Computed values

Crystal & System & Method & Remark & Result \\
\hline
cubic SrTiO3 (Pm-3m) with Zr/(Zr+Ti) = 12.5% (2.1×10²¹ cm⁻³) & neutral dopants in a periodic supercell, undoped r2SCAN lattice parameters, without SOC & LAK on r2SCAN geometries & not checked against measurements; forms that distort the whole host were lower & VBM energy of the doped crystal relative to the pristine VBM, after alignment at the host cores -0.058 eV; retained spectral weight at the valence band maximum (VBM) 99 %; fraction of the valence band edge state on zirconium 0.0 %; change in CBM energy due to doping, with the host atom cores as reference 0.052 eV; unfolded weight at the conduction band edge Ec 73 %; Zr contribution to the conduction band minimum 0.7 % \\
heavily doped GaSb (F-43m) with 3.12% substitution of Sb by Te ([Te] = 5.5×10²⁰ cm⁻³) & ordered doping with neutral centers, lattice parameters constrained to undoped r2SCAN+rVV10 values, excluding spin-orbit coupling & TASK on r2SCAN geometries & not checked against measurements & VBM energy of the doped crystal relative to the pristine VBM, after alignment at the host cores -0.072 eV; retained spectral weight at the valence band maximum (VBM) 99 %; fraction of the valence band edge state on tellurium 1.7 %; change in CBM energy due to doping, with the host atom cores as reference -0.072 eV; unfolded weight at the conduction band edge Ec 99 %; Te contribution to the conduction band minimum 2.6 % \\